Simulation summary

Compound & Symmetry & Case & Theory & Remark & Heat of formation [eV per atom] & experimental value \\
\hline
ZnCN$_{2}$ & R-3m, rhombohedral & - & PET-MAD-S 1.6 (machine-learned potential) & - & -0.17 & - \\
Hg3ZnSe2Te2 & P3m1 & - & GGA-PBEsol & - & -0.23 & - \\
HfPbO$_{3}$ & Amm2, orthorhombic & - & LAK & doubtful: it includes the strain energy of another functional's geometry & -2.92 & - \\
NiCoW$_{2}$ & I4/mmm, tetragonal & - & RPA@PBEsol & doubtful: it includes the strain energy of another functional's geometry & 0.12 & - \\
Mo$_{3}$NbTa$_{2}$ & C2/m, monoclinic & - & r²SCAN & - & -0.11 & - \\
C15 Co$_{2}$Nb & Fd-3m, cubic & - & DFT-LDA & - & -0.25 & formation enthalpy -13.7 kcal/mol (298 K) \\
rock-salt VC & Fm-3m & - & HSE & - & -0.57 & formation enthalpy -100.9 kJ/mol (NaCl type) \\
chalcopyrite InCuSe$_{2}$ & - & - & N12 & - & -0.38 & formation enthalpy -200 kJ/mol \\
GaAlMg$_{2}$Y$_{2}$La$_{2}$ & Pma2, orthorhombic & superlattice period 2 + 2 & PET-OMat-S (machine-learned potential) & - & -0.30 & - \\
Ti3InN & Pm-3m & - & LAK & doubtful: it includes the strain energy of another functional's geometry & -0.84 & - \\
PbSnPt$_{6}$ & Fm-3m, cubic & superlattice period 1 + 1 & r²SCAN & - & -0.25 & - \\
SrCaAg & Cmcm & - & GGA-PBEsol & - & -0.14 & - \\